Simulation summary

Ga2O8SbTa(010) slab (Cmmm), terminated by 2 O, with Ga2TaSbO4 beneath by r²SCAN → surface energy 0.5 J/m^2
zinc sulfate(112) slab (Cmcm), O-terminated, with O beneath by r²SCAN → surface energy 0.5 J/m^2
Hf5N2(331) slab (C2/c), Hf5N2-terminated, with Hf5N2 beneath by r²SCAN → mean in-plane tensile surface stress 2.0 N/m
BCa3O3Sb (P6_3/mmc), point defect Si_B, in the growth environment that most promotes this defect by r2SCAN with HSE06 band edges → formation energy at the VBM for charge state +1 0.86 eV, formation energy at the VBM for charge state 0 1.63 eV, formation energy at the VBM for charge state -1 3.15 eV
C8H4ClN2OTl(012) slab (P2_1/c), H-terminated, with 2 H (out of TlH2), Tl (out of TlH2) and C beneath by r2SCAN+rVV10 → ESS − EV (filled surface states) 0.17 eV, onset of empty surface states below the bulk CB edge 0.31 eV, mean in-plane tensile surface stress 0.0 N/m
xenotime YPO4 (I41/amd), neutral Y vacancy, Y-rich by r²SCAN → E_f 17.0 eV
Cd4Se3Te (Pmm2), point defect Se_Cd, at (0, 0, 0) on Wyckoff site 1a, growth optimized to form this defect by r2SCAN+rVV10 with HSE06 band edges → formation energy at the VBM for charge state +2 1.68 eV, formation energy at the VBM for charge state +1 1.71 eV, formation energy at the VBM for charge state 0 1.97 eV, formation energy at the VBM for charge state -1 3.41 eV, formation energy at the VBM for charge state -2 4.74 eV
Ga3Ti4Zn(111) slab (Fmmm), Ti-terminated, with Ga, Ti, Ga, Ti and Ga beneath by r²SCAN → work function φ 3.5 eV
HTeO3 (Pna21), F on O's site, site 4a at 0.05 0.55 0.41, in equilibrium with the phases into which the crystal would decompose by r2SCAN+rVV10 with HSE06 band edges → formation energy at the VBM for charge state +1 -1.43 eV, formation energy at the VBM for charge state -1 3.63 eV
Ge3SiO8 (P3221), interstitial Si by r2SCAN with HSE06 band edges (remark: further charges may be stable) → no. of unpaired electrons for defect charge +4 0.00, no. of unpaired electrons for defect charge +3 1, no. of unpaired electrons for defect charge +2 0.00, no. of unpaired electrons for defect charge 0 0.00
GST124 (R3m), point defect F_Te, at (0, 0, 0.11) on Wyckoff site 3a, growth optimized to form this defect by r2SCAN+rVV10 with HSE06 band edges → formation energy at the VBM for charge state +1 1.08 eV, formation energy at the VBM for charge state 0 1.04 eV, formation energy at the VBM for charge state -1 1.04 eV
BaNi4O8(0001) slab (R-3m), terminated by a half layer of Ba, with 4 O beneath, from the bulk band edges by r²SCAN → EA 1.9 eV
Ho2S4Zn(110) slab (Pnma), terminated by 2 S, with ZnS2 beneath, from the bulk band edges by r²SCAN (remark: 4f levels left out) → EA 4.0 eV
GeHMnNd(001) slab (P4/nmm), terminated by a half layer of H, with Nd beneath by r²SCAN → surface energy 1.3 J/m^2
EuGe2Zn2 (P4/nmm), dilute Ga solute by r²SCAN (remark: it replaces Ge; with a chemical potential of -0.06 eV for the replaced atom) → solution energy E_sol (elemental solute reference) -0.30 eV
α-quartz silica (P3_221), H_i–V_Si center by PBE0 → (+1/0) level relative to the valence band maximum 2.74 eV